Simulation summary

Compound & Space group & Case & Theory & Result \\
\hline
Ga$_5$Al$_3$As$_4$Sb$_4$ & Cm, no. 8 & point defect Sn$_{\mathrm{Sb}}$ (site 1 of 4), 1 in 8 & DFT-r2SCAN & lattice constant a 27.56 Å; cell parameter along the b axis 4.173 Å; lattice parameter c 7.209 Å; mean dopant–neighbour distance over the 4 closest atoms 2.603 Å; relative variation of the volume per atom -0.069 % \\
HfTi$_3$C$_2$N$_2$ & P4mm, no. 99 & - & DFT-r2SCAN & lattice constant a 3.102 Å; lattice parameter c 8.695 Å \\
Pd$_3$Cu$_3$In$_2$ & Pmmm, no. 47 & point defect Cd$_{\mathrm{Pd}}$ (site 2 of 3), 1 in 12 & DFT-r2SCAN & lattice constant a 3.997 Å; cell parameter along the b axis 3.956 Å; lattice parameter c 7.665 Å; mean dopant–neighbour distance over the 12 closest atoms 2.834 Å; relative variation of the volume per atom 1.524 % \\
CsTl$_2$NbTe$_4$ & I$\bar{4}$2m, no. 121 & - & DFT-HSE06 & lattice constant a 8.396 Å; lattice parameter c 9.360 Å; crystal density 5.763 g/cc; average nearest-neighbor distance ⟨d$_{NN}$⟩ 2.963 Å; average nearest-neighbor distance for tellurium atoms 2.602 Å \\